[MACE-MPA-0 (machine-learned potential)] LiAgAl2Se4 [I-42m], Cd substituting for Ag, 1 in 5: substitution energy = -0.2 eV
[HSE] Ti4AuN3 [P63/mmc]: density of states within about 0.4 eV of the Fermi level = 0.305 states/eV per atom
[r²SCAN] τ4-FeAl3Si2 [Pbcn, no. 60], Mo_Fe center, 1 in every 4 substituted: lattice constant a = 6.139 Å, lattice constant b = 6.144 Å, lattice constant c = 9.435 Å, mean distance from the doped site to its 10 nearest neighbours = 2.553 Å, change in volume per atom = 4.281 %
[r²SCAN] Mo1 Te6 W2 [P-6m2, no. 187], Bi_Mo center, 1 in every 4 substituted (remark: doubtful: the moment doesn't fit the electron count, so bands are partly filled on this k-mesh): net spin moment of the cell = 2.554 μB, largest spin moment on one atom = 0.473 μB
[HSE] Ag3 Al4 Co6 Rh3 [Cm, no. 8] (remark: doubtful: it includes the strain energy of another functional's geometry): energy of mixing from Rh3Co3Al2 and Ag3Co3Al2 in the Pm structure = 58.23 meV/atom
[GGA-PBEsol] Hg1 P2 [P63/mmc, no. 194], (11-20) surface, 8.2 Å thick: mean distance to the nearest neighbour = 2.390 Å, distance between the film's outermost nuclei = 7.051 Å, shortest distance between two atoms = 2.097 Å
[r2SCAN0] Cd2 Hg1 S2 Se1 [I-4m2, no. 119], As_S center, 1 in every 10 substituted: largest spin moment on one atom = 0.204 μB
[optB88-vdW] Ir1 Sn1 Y1 [Pnma, no. 62]: density of states within about 0.4 eV of the Fermi level = 0.559 states/eV per atom
[r²SCAN] Co3 Ta1 [I4/mmm, no. 139]: net magnetic moment = 0.7 μB per atom
[GGA-PBEsol] Mg6InGa5 [C2/m], neutral Mg vacancy (next to 6 Ga, 2 In and 4 Mg), 24-atom cell, from the pure elements: formation energy = 0.7 eV
[HSE] ordered YSc1.5Ga0.5N3 [C2/m, no. 12]: lattice constant a = 14.18 Å, lattice constant b = 3.258 Å, lattice constant c = 6.500 Å, density = 5.307 g/cm³, mean distance to the nearest neighbour = 2.221 Å, β of the conventional cell = 103.5 °
[HSE] Ir1 Si1 Ta1 [Pnma, no. 62], (110) surface, 6.5 Å thick: work function = 4.5 eV